Calculated properties

| Crystal | Symmetry | Functional | Magnetic moment per atom [Bohr magnetons per atom] |
|---|---|---|---|
| Pd5Se8 | F-43m | r²SCAN | 0.0 |
| tetragonal lead zirconium oxide (Pb3ZrO5) | I4mm | r2SCAN+rVV10 | 0.0 |
| BaMgTe2 | I4/mcm | r2SCAN+rVV10 | 0.0 |
| rhombohedral copper molybdenum oxide (Cu2MoO4) | R-3 | r2SCAN+U+rVV10 | 0.0 |